r2SCAN run on Ta8CoSi3 (space group P422) finished: a = 6.184 Å, c-axis lattice parameter = 4.985 Å, mass density = 13.85 g/cm³, mean distance to the closest neighbouring atom = 2.559 Å
MACE-MPA-0 (machine-learned potential) run on tetragonal Pb₂ScTaO₆ (space group #123) finished: formation energy per atom = -2.48 eV atom⁻¹
r2SCAN run on tetragonal Mg₂OS (space group #122) finished: cell volume per atom = 16.4 Å³/atom
B3PW91 run on orthorhombic ZnInNO (space group #26) finished: computed band gap E_g = 1.63 eV
PBEsol run on tetragonal Gd₂AsO₂ (space group #139) finished: magnetization M = 2.79 μB/atom
PBEsol run on tetragonal MgBeSn₂As₄ (space group #82) finished: formation energy per atom = -0.19 eV atom⁻¹
PBEsol run on cubic CrSn₄ (space group #229) finished: mean density of states in a window of roughly ±0.2 eV centred on E_F = 0.628 states/eV per atom, spin polarization near the Fermi level = 34.51 %, modulus of rigidity (Hill average) = 35.00 GPa, E_VRH = 87.99 GPa, C11 = 110.4 GPa, C12 = 35.35 GPa
MS2 run on orthorhombic SrCa₄Bi₂O₂ (space group #25) (remark: doubtful: it includes the strain energy of another functional's geometry) finished: formation energy referenced to the P4/mmm phases of Sr₅Bi₂O₂ and Ca₅Bi₂O₂ = 9.214 meV per atom
r2SCAN run on trigonal NaLiTa₂S₄ (space group #164) finished: directionally averaged lattice thermal conductivity κ_L at 300 K = 13.15 W/(m·K), lattice thermal conductivity κ_⊥ (normal to c) at 300 K = 18.42 W/(m·K), phonon thermal conductivity along the c-axis at 300 K = 2.595 W/(m·K), direction-averaged lattice contribution to the thermal conductivity at 300 K with every element isotopically pure = 13.21 W/(m·K)
PBEsol run on orthorhombic BaCaZnTe₃ (space group #63) finished: cell volume per atom = 31.9 Å³/atom
r2SCAN run on cubic PdCu₄Sb (space group #216), strained +1.12% in shear between [001] and [110] finished: computed band gap E_g = 0.00 eV
r2SCAN run on vacancy-ordered double perovskite Cs₂PtBr₆ finished: cell volume per atom = 35.0 Å³/atom
SOGGA11 run on TiV5C4N2 (space group C2) finished: mean density of states in a window of roughly ±0.4 eV centred on E_F = 0.635 states/eV per atom, formation energy referenced to the Immm phases of Ti₃C₂N and V₃C₂N = 2.151 meV per atom
HSE06 run on monoclinic MgPb₂SnSe₄ (space group #12), P = 3 GPa finished: minimum optical phonon frequency ω_min at the Γ point (imaginary modes negative) = 51.20 cm^-1
mBEEF run on orthorhombic GeSi₅C₂ (space group #25), [100] axis strained uniaxially by +3.6% finished: cell volume per atom = 15.0 Å³/atom
r2SCAN+SOC run on ScCo (space group Pm-3m) finished: magnetization M = 0.13 μB/atom
r2SCAN run on orthorhombic LuGeBi (space group #63) finished: formation energy per atom = -0.48 eV atom⁻¹
r2SCAN run on tetragonal MoPt₂ (space group #139) finished: formation energy per atom = -0.23 eV atom⁻¹
r2SCAN run on monoclinic SrCu₂Ga (space group #12) finished: minimum optical phonon frequency ω_min at the Γ point (imaginary modes negative) = 69.13 cm^-1
PET-OMat-S (machine-learned potential) run on cubic TaRuCoCu (space group #216) finished: cell volume per atom = 13.6 Å³/atom
EAM (force field) run on hexagonal Ti₃Co₂Ag₃ (space group #189) finished: modulus of rigidity (Hill average) = 37.90 GPa, E_VRH = 102.8 GPa, C11 = 160.6 GPa, C12 = 95.93 GPa, C13 = 93.72 GPa, C33 = 181.3 GPa
r2SCAN run on orthorhombic Au₂GeS₃ (space group #36) finished: minimum optical phonon frequency ω_min at the Γ point (imaginary modes negative) = 32.89 cm^-1
HSE06+D3(BJ) run on orthorhombic VNO₂F₆ (space group #65), P = 1 GPa (remark: without LO-TO splitting) finished: top zone-centre optical mode = 2529 cm^-1
HSE06 run on tetragonal YCoAl₅ (space group #123), [100] axis strained uniaxially by +2% finished: mean density of states in a window of roughly ±0.2 eV centred on E_F = 0.227 states/eV per atom, strain energy = 4.312 meV per atom, uniaxial stress (tension positive) = 4.011 GPa